Calculated properties

PBE+D3 run on Si2CO6 [C222] (remark: doubtful: it includes the strain energy of another functional's geometry) finished: mixing energy relative to SiO2 and CO2 in the P6222 structure = -9.560 meV per atom